First-principles data

1. Sr4ZrHf3O12 (Pmmm, no. 47), at 2 GPa: PBEsol (remark: doubtful) reciprocal of the direction-averaged inverse hole effective mass 1.206 m_0
2. Sc3In2N5 (C2/m, no. 12), +1% uniaxial strain along [001]: PBE (remark: doubtful: the differences between the cells may be largely numerical noise or rounding) reciprocal of the direction-averaged inverse hole effective mass 0.505 m_0
3. SnSi7C8 (P3m1), +6.75% shear strain between [11-20] and [0001]: GFN1-xTB (tight binding) reciprocal of the direction-averaged inverse hole effective mass 1.448 m_0, strain energy 16.13 meV per atom, stress in shear 6.643 GPa
4. InGaSSe, 2D slab, -1% biaxial strain in its plane: PBEsol reciprocal of the direction-averaged inverse hole effective mass 0.270 m_0, strain energy 1.885 meV per atom, average in-plane stress (tensile positive) -0.880 N/m
5. PbHgZn3S5 (R3m, no. 160): LDA reciprocal of the direction-averaged inverse hole effective mass 0.615 m_0
6. LaTi2TaO8 (I-4m2): rSCAN reciprocal of the direction-averaged inverse hole effective mass 1.347 m_0
7. Ge4S2SeTe (Pm, no. 6): LDA reciprocal of the direction-averaged inverse hole effective mass 0.752 m_0
8. AgCu3O2 (R-3m, no. 166): PBE reciprocal of the direction-averaged inverse hole effective mass 0.607 m_0
9. Tl2TeCl6 (Fm-3m, no. 225): LDA (remark: doubtful) reciprocal of the direction-averaged inverse hole effective mass 5.862 m_0
10. LaPbAlTiO6 (P4_2/mmc, no. 131), -1% biaxial strain in the (001) plane: r2SCAN reciprocal of the direction-averaged inverse hole effective mass 0.823 m_0, strain energy 2.809 meV per atom, direction-averaged in-plane stress σip (positive for tension) -3.706 GPa
11. Ba2ZrPbO6 (P4/mmm, no. 123): PBEsol (remark: doubtful) reciprocal of the direction-averaged inverse hole effective mass 0.842 m_0
12. Pb5SeTe4 (R-3m), -3% uniaxial strain along [11-20]: PBEsol (remark: doubtful: the gap is so narrow that the bands may be inverted) reciprocal of the direction-averaged inverse hole effective mass 0.098 m_0
13. BaPbSn2O6 (P4/mmm, no. 123), +1% uniaxial strain along [001]: WC (remark: doubtful) reciprocal of the direction-averaged inverse hole effective mass 1.496 m_0
14. TiO2(B) (C2/m), +2.4% uniaxial strain along [010]: GFN1-xTB (tight binding) (remark: doubtful) reciprocal of the direction-averaged inverse hole effective mass 4.211 m_0 [expt.: unstrained TiO2 (anatase, I41/amd): hole mass 0.8 m_e]
15. Al3InP4 (P-43m, no. 215), +1% biaxial strain in the (001) plane: PBE+D3 reciprocal of the direction-averaged inverse hole effective mass 0.349 m_0, strain energy 1.522 meV per atom, direction-averaged in-plane stress σip (positive for tension) 1.115 GPa
16. In2ClI (Amm2, no. 38): LDA reciprocal of the direction-averaged inverse hole effective mass 0.264 m_0
17. SnZr3O8 (Amm2, no. 38), on the lattice of CeZr3O8: PBEsol (remark: doubtful) reciprocal of the direction-averaged inverse hole effective mass 1.911 m_0
18. GaN (P6_3/mmc, no. 194): LDA reciprocal of the direction-averaged inverse hole effective mass 1.575 m_0 [expt.: GaN (wurtzite, P63mc): hole mass 0.8 m_e (approximate)]
19. SnSiC2 (P-3m1, no. 164): rev-vdW-DF2 (remark: doubtful) reciprocal of the direction-averaged inverse hole effective mass 0.776 m_0
20. Al3B5N8 (Pmm2, no. 25): rev-vdW-DF2 (remark: doubtful) reciprocal of the direction-averaged inverse hole effective mass 1.101 m_0
21. HAlO2 (Pa-3), +2.4% uniaxial strain along [001], other dimensions held: SCAN reciprocal of the direction-averaged inverse hole effective mass 1.117 m_0, strain energy 4.832 meV per atom, uniaxial stress (tension positive) 10.49 GPa
22. Al4TeSeS2 (P3m1): LDA reciprocal of the direction-averaged inverse hole effective mass 0.298 m_0
23. Ge3Si3N8 (C2, no. 5), -3% biaxial strain in the (100) plane: PBEsol (remark: doubtful) reciprocal of the direction-averaged inverse hole effective mass 1.311 m_0, strain energy 16.97 meV per atom
24. Si4SSe7 (C2): r2SCAN reciprocal of the direction-averaged inverse hole effective mass 1.048 m_0
25. HfSiO4 (Pmc21): PBE reciprocal of the direction-averaged inverse hole effective mass 3.259 m_0
26. SnSi4C5 (P3m1, no. 156): r2SCAN reciprocal of the direction-averaged inverse hole effective mass 0.588 m_0
27. Cs2Tl2I3Cl3 (R3m, no. 160): LDA reciprocal of the direction-averaged inverse hole effective mass 0.655 m_0
28. Na2Zn2CSe (P4mm, no. 99), +1.2% uniaxial strain along [001]: RPBE+D3 reciprocal of the direction-averaged inverse hole effective mass 0.723 m_0
29. InGa2P3 (Cm), +0.75% uniaxial strain along [100]: PBEsol reciprocal of the direction-averaged inverse hole effective mass 0.230 m_0, strain energy 0.390 meV per atom, uniaxial stress (tension positive) 0.843 GPa
30. ZnSnO2 (P4mm): LDA reciprocal of the direction-averaged inverse hole effective mass 1.253 m_0
31. KLiMoO4 (Cm, no. 8): PBE (remark: doubtful) reciprocal of the direction-averaged inverse hole effective mass 5.046 m_0
32. InGa2AlSe4 (P3m1, no. 156): LDA reciprocal of the direction-averaged inverse hole effective mass 0.225 m_0